Calculated properties

## Au3 Ba10 I17 (P2_1/m, No. 11), species: O2
r²SCAN+rVV10 results
energy release (−ΔE) on reactive uptake of O2: 8.43 eV per molecule
O2 uptake by weight in the first reaction step: 0.6 %

## Al1 O1 Sn1 Ta1 Ti5 (Pmn2_1, No. 31), species: O2
r²SCAN results
energy release (−ΔE) on reactive uptake of O2: 11.00 eV per molecule
O2 uptake by weight in the first reaction step: 1.2 %

## Ni1 P1 Tb1 (P6_3/mmc, No. 194), species: O2
r²SCAN results
energy release (−ΔE) on reactive uptake of O2: 9.93 eV per molecule
O2 uptake by weight in the first reaction step: 2.1 %

## B2 C4 Hf3 Sc2 (P6_3/mmc, No. 194), species: O2
r²SCAN results
energy release (−ΔE) on reactive uptake of O2: 12.13 eV per molecule
O2 uptake by weight in the first reaction step: 1.3 %

## Hf7B10N2 (P-6m2), species: O2
r²SCAN results
energy release (−ΔE) on reactive uptake of O2: 9.63 eV per molecule
O2 uptake by weight in the first reaction step: 2.6 %

## Sc5Ir4Ga (Cmmm), species: O2
r²SCAN results
energy release (−ΔE) on reactive uptake of O2: 12.07 eV per molecule
O2 uptake by weight in the first reaction step: 1.4 %

## N1 O2 Ta1 Ti2 (P3_121, No. 152), species: O2
r²SCAN results
energy release (−ΔE) on reactive uptake of O2: 9.09 eV per molecule
O2 uptake by weight in the first reaction step: 1.5 %

## Al4 Ni13 Pd2 Ta1 (P4/m, No. 83), species: O2
r²SCAN results
energy release (−ΔE) on reactive uptake of O2: 8.77 eV per molecule
O2 uptake by weight in the first reaction step: 1.9 %

## Os10 Sc5 Ta3 Zr2 (I4/mmm, No. 139), species: O2
r²SCAN results
energy release (−ΔE) on reactive uptake of O2: 11.81 eV per molecule
O2 uptake by weight in the first reaction step: 0.7 %

## RbWO3 (Pm-3m), species: O2
r²SCAN+rVV10 results
energy release (−ΔE) on reactive uptake of O2: 6.67 eV per molecule
O2 uptake by weight in the first reaction step: 2.5 %